YbBi2O4I (space group P4/mmm) | TM | electronic DOS in a window of about ±0.4 eV centered on the Fermi energy: 0.467 states/eV per atom
Ag6CaY2 (space group P6/mmm, no. 191) | PET-OMat-S (machine-learned potential) (remark: without LO-TO splitting) | maximum zone-center phonon frequency (no LO-TO splitting): 167 cm-1
α-PbO2-type tin dioxide, B(Sn) defect, 1 out of 8 | r2SCAN | net spin magnetic moment per cell: 1 Bohr magnetons | max. atomic spin moment m_s: 0.557 Bohr magnetons
Ag2SnSb (space group P21/m), neutral Sn-on-Ag antisite (site 1 of 2), 32-atom cell, from the pure elements | PET-MAD-S 1.6 (machine-learned potential) | defect formation enthalpy ΔH_f: 0.40 eV
CaCo2Sn2 (100) (space group I4/mmm, no. 139), slab thickness = 6.3 Å | PBEsol+DMFT | calculated VBM–CBM gap: 0.00 eV
Bi4SeS2 (space group R-3m) | r²SCAN+D4 | electronic DOS in a window of about ±0.4 eV centered on the Fermi energy: 0.176 states/eV per atom
Nb6PtV (100) (space group I4/mmm, no. 139), slab thickness = 6.8 Å | r2SCAN | workfunction: 4.44 eV
Al2Mg3Zn9 (space group Immm, no. 71) | PBEsol | atomic volume: 16.3 Å^3/atom